r²SCAN+U predicts that Bi₂NiCoO₆ (P2₁/c) has a calculated energy gap including spin-orbit interaction of 0.00 eV.
r2SCAN gives BaCaAu2 (P4/mmm) a calculated energy gap including spin-orbit interaction of 0.00 eV.
r2SCAN predicts that MgAu₂Zn₄ (P4₂/mnm) has a calculated energy gap including spin-orbit interaction of 0.00 eV.
HSE06 predicts that Ta₂PtSe₄S₂ (C2/m) has a calculated energy gap including spin-orbit interaction of 0.00 eV.
r2SCAN gives ZrNiAl-type YbPdSn a calculated energy gap including spin-orbit interaction of 0.00 eV.
r2SCAN predicts that Ta₃CSb (Cmcm) has a calculated energy gap including spin-orbit interaction of 0.00 eV.
When Hf2Co (Fd-3m) is measured, the band gap is 0 eV (E9_3, a metal, no gap). r2SCAN gives Hf2Co (Fd-3m) a calculated energy gap including spin-orbit interaction of 0.00 eV.
r2SCAN gives ScCuSn (F4̄3m) a calculated energy gap including spin-orbit interaction of 0.00 eV.
r2SCAN predicts that Pd₂Pt₃Cu₃ (C2/m) has a calculated energy gap including spin-orbit interaction of 0.00 eV.
r2SCAN gives Pd₅AgAu₂ (Pbam) a calculated energy gap including spin-orbit interaction of 0.00 eV.
r²SCAN+rVV10 predicts that Ce₄N₂Te₃ (C2/m) has a calculated energy gap including spin-orbit interaction of 0.00 eV.
HSE06 predicts that Ni₅InP (P4/mmm) has a calculated energy gap including spin-orbit interaction of 0.00 eV.
r²SCAN+U gives CoRhTeO₆ (P3̄1c) a calculated energy gap including spin-orbit interaction of 0.00 eV.
r2SCAN predicts that YU₂N₂S₃ (I4/mmm) has a calculated energy gap including spin-orbit interaction of 0.00 eV.
r2SCAN gives Ta2VW3 (P4/mmm) a calculated energy gap including spin-orbit interaction of 0.00 eV.
r²SCAN+rVV10 predicts that Ba₅AsI₅ (C2/m) has a calculated energy gap including spin-orbit interaction of 0.00 eV.
r2SCAN predicts that Y₃IrCu₂Al₃ (P6̄2m) has a calculated energy gap including spin-orbit interaction of 0.00 eV.
r2SCAN gives Au₄SnSb (C2/m) a calculated energy gap including spin-orbit interaction of 0.00 eV.
r2SCAN predicts that ScNiIr (Imma) has a calculated energy gap including spin-orbit interaction of 0.00 eV.
r2SCAN predicts that Hf₂In (I4/mmm) has a calculated energy gap including spin-orbit interaction of 0.00 eV.
r2SCAN predicts that BaPdSn₂ (R3̄m) has a calculated energy gap including spin-orbit interaction of 0.00 eV.
HSE06 predicts that ordered RhSb₀.₂₅As₀.₇₅ (Pm) has a calculated energy gap including spin-orbit interaction of 0.00 eV.
r2SCAN predicts that Mg14AlSb (P-6m2) has a calculated energy gap including spin-orbit interaction of 0.00 eV.
r2SCAN gives SrRuIr₂Ga₄ (R3̄m) a calculated energy gap including spin-orbit interaction of 0.00 eV.
r2SCAN gives Ga₁₄AlSn (P4/mmm) a calculated energy gap including spin-orbit interaction of 0.00 eV.
r2SCAN predicts that LaPtTl (P6̄2m) has a calculated energy gap including spin-orbit interaction of 0.00 eV.
r2SCAN predicts that BaSr₅Au₆ (Cmmm) has a calculated energy gap including spin-orbit interaction of 0.00 eV.
HSE06 gives La₂YMgTe₅ (Cmc2₁) a calculated energy gap including spin-orbit interaction of 0.00 eV.
HSE06 predicts that Cu₂InS₃ (Fdd2) has a calculated energy gap including spin-orbit interaction of 0.00 eV.
r2SCAN gives SrPd₄Bi (F4̄3m) a calculated energy gap including spin-orbit interaction of 0.00 eV.
r2SCAN gives AgAu₁₅In₄ (P4/mmm) a calculated energy gap including spin-orbit interaction of 0.00 eV.
r2SCAN predicts that BiCd2HfO6 (R3) has a calculated energy gap including spin-orbit interaction of 0.00 eV.